Computed values

Within scalar-relativistic r2SCAN, the Li + Ag system (two neutral atoms in free space) (classical trajectories on the repulsive branch of the lowest potential curve found, Ag impinging on stationary Li, laboratory impact energy) (remark: not checked against measurements) is found to have a nuclear stopping cross section (at 1654 eV) of 379 eV Å², a nuclear stopping cross section (at 4963 eV) of 592 eV Å², a nuclear stopping cross section (at 16543 eV) of 856 eV Å² and a nuclear stopping cross section (at 49629 eV) of 1030 eV Å².

the Co + Ag system (two neutral atoms in free space) (classical trajectories on the repulsive branch of the lowest potential curve found, Co impinging on stationary Ag, laboratory impact energy) was studied in scalar-relativistic r2SCAN (remark: not checked against measurements), where its nuclear stopping cross section (at 155 eV) equals 290 eV Å², its nuclear stopping cross section (at 464 eV) equals 541 eV Å², its nuclear stopping cross section (at 1546 eV) equals 992 eV Å² and its nuclear stopping cross section (at 4639 eV) equals 1620 eV Å².

the Si + Sb system (two neutral atoms in free space) (classical trajectories on the repulsive branch of the lowest potential curve found, Sb impinging on stationary Si, laboratory impact energy) was studied in scalar-relativistic r2SCAN (remark: not checked against measurements; the basis may hold a barely bound electron too tightly), where its nuclear stopping cross section (at 16006 eV) equals 2880 eV Å².

the Na + Ga system (two neutral atoms in free space) (classical trajectories on the repulsive branch of the lowest potential curve found, Ga impinging on stationary Na, laboratory impact energy) was studied in scalar-relativistic r2SCAN (remark: not checked against measurements), where its nuclear stopping cross section (at 403 eV) equals 423 eV Å², its nuclear stopping cross section (at 1210 eV) equals 755 eV Å², its nuclear stopping cross section (at 4033 eV) equals 1200 eV Å² and its nuclear stopping cross section (at 12098 eV) equals 1640 eV Å².

Within scalar-relativistic r2SCAN, the Ar + K system (two neutral atoms in free space) (classical trajectories on the repulsive branch of the lowest potential curve found, K impinging on stationary Ar, laboratory impact energy) (remark: not checked against measurements) is found to have a nuclear stopping cross section (at 198 eV) of 375 eV Å², a nuclear stopping cross section (at 594 eV) of 614 eV Å², a nuclear stopping cross section (at 1979 eV) of 907 eV Å² and a nuclear stopping cross section (at 5936 eV) of 1170 eV Å².

Within scalar-relativistic r2SCAN, the Zr + Cd system (two neutral atoms in free space) (classical trajectories on the repulsive branch of the lowest potential curve found, Zr impinging on stationary Cd, laboratory impact energy) (remark: not checked against measurements) is found to have a nuclear stopping cross section (at 181 eV) of 453 eV Å², a nuclear stopping cross section (at 543 eV) of 854 eV Å², a nuclear stopping cross section (at 1812 eV) of 1620 eV Å² and a nuclear stopping cross section (at 5435 eV) of 2600 eV Å².

the Be + Rb system (two neutral atoms in free space) (classical trajectories on the repulsive branch of the lowest potential curve found, Rb impinging on stationary Be, laboratory impact energy) was studied in scalar-relativistic r2SCAN (remark: not checked against measurements), where its nuclear stopping cross section (at 1048 eV) equals 441 eV Å², its nuclear stopping cross section (at 3145 eV) equals 654 eV Å², its nuclear stopping cross section (at 10484 eV) equals 916 eV Å² and its nuclear stopping cross section (at 31451 eV) equals 1050 eV Å².

an isolated pair of neutral H and Kr atoms (lowest electronic state found, classical scattering by the repulsive part of the potential, H striking Kr at rest, by laboratory energy) was studied in scalar-relativistic r2SCAN (remark: not checked against measurements), where its nuclear stopping cross section (at 101 eV) equals 2.41 eV Å², its nuclear stopping cross section (at 304 eV) equals 3.09 eV Å², its nuclear stopping cross section (at 1012 eV) equals 3.47 eV Å² and its nuclear stopping cross section (at 3036 eV) equals 3.31 eV Å².

the Nb + Ba system (two neutral atoms in free space) (classical trajectories on the repulsive branch of the lowest potential curve found, Nb impinging on stationary Ba, laboratory impact energy) was studied in scalar-relativistic r2SCAN (remark: not checked against measurements), where its nuclear stopping cross section (at 168 eV) equals 453 eV Å², its nuclear stopping cross section (at 503 eV) equals 865 eV Å², its nuclear stopping cross section (at 1677 eV) equals 1570 eV Å² and its nuclear stopping cross section (at 5030 eV) equals 2540 eV Å².

Within scalar-relativistic r2SCAN, an isolated pair of neutral Ca and Y atoms (lowest electronic state found, classical scattering by the repulsive part of the potential, Y striking Ca at rest, by laboratory energy) (remark: not checked against measurements) is found to have a nuclear stopping cross section (at 322 eV) of 593 eV Å², a nuclear stopping cross section (at 965 eV) of 1050 eV Å², a nuclear stopping cross section (at 3218 eV) of 1760 eV Å² and a nuclear stopping cross section (at 9655 eV) of 2530 eV Å².

Within scalar-relativistic r2SCAN, the Mn + As system (two neutral atoms in free space) (classical trajectories on the repulsive branch of the lowest potential curve found, Mn impinging on stationary As, laboratory impact energy) (remark: not checked against measurements) is found to have a nuclear stopping cross section (at 173 eV) of 314 eV Å², a nuclear stopping cross section (at 520 eV) of 583 eV Å², a nuclear stopping cross section (at 1733 eV) of 1000 eV Å² and a nuclear stopping cross section (at 5200 eV) of 1520 eV Å².

Within scalar-relativistic r2SCAN, the Tc + Cd system (two neutral atoms in free space) (classical trajectories on the repulsive branch of the lowest potential curve found, Tc impinging on stationary Cd, laboratory impact energy) (remark: not checked against measurements) is found to have a nuclear stopping cross section (at 187 eV) of 476 eV Å², a nuclear stopping cross section (at 561 eV) of 896 eV Å², a nuclear stopping cross section (at 1871 eV) of 1710 eV Å² and a nuclear stopping cross section (at 5613 eV) of 2810 eV Å².

the As + Sr system (two neutral atoms in free space) (classical trajectories on the repulsive branch of the lowest potential curve found, Sr impinging on stationary As, laboratory impact energy) was studied in scalar-relativistic r2SCAN (remark: not checked against measurements), where its nuclear stopping cross section (at 217 eV) equals 493 eV Å², its nuclear stopping cross section (at 651 eV) equals 891 eV Å², its nuclear stopping cross section (at 2169 eV) equals 1570 eV Å² and its nuclear stopping cross section (at 6508 eV) equals 2490 eV Å².

Within scalar-relativistic r2SCAN, the Mn + Co system (two neutral atoms in free space) (classical trajectories on the repulsive branch of the lowest potential curve found, Co impinging on stationary Mn, laboratory impact energy) (remark: not checked against measurements) is found to have a nuclear stopping cross section (at 207 eV) of 304 eV Å², a nuclear stopping cross section (at 622 eV) of 576 eV Å², a nuclear stopping cross section (at 2073 eV) of 1050 eV Å² and a nuclear stopping cross section (at 6218 eV) of 1680 eV Å².

the Rh + Lu system (two neutral atoms in free space) (classical trajectories on the repulsive branch of the lowest potential curve found, Rh impinging on stationary Lu, laboratory impact energy) was studied in scalar-relativistic r2SCAN (remark: not checked against measurements), where its nuclear stopping cross section (at 159 eV) equals 343 eV Å², its nuclear stopping cross section (at 476 eV) equals 699 eV Å², its nuclear stopping cross section (at 1588 eV) equals 1400 eV Å² and its nuclear stopping cross section (at 4764 eV) equals 2380 eV Å².

the Ne + Na system (two neutral atoms in free space) (classical trajectories on the repulsive branch of the lowest potential curve found, Ne impinging on stationary Na, laboratory impact energy) was studied in scalar-relativistic r2SCAN (remark: not checked against measurements), where its nuclear stopping cross section (at 188 eV) equals 211 eV Å², its nuclear stopping cross section (at 563 eV) equals 295 eV Å², its nuclear stopping cross section (at 1878 eV) equals 409 eV Å² and its nuclear stopping cross section (at 5633 eV) equals 483 eV Å².